Simulation summary

Mg2Sc6O [Fm-3m, No. 225], at 3 GPa
functional: HSE06
electronic density of states near the Fermi level (within about 0.2 eV): 0.685 states/eV per atom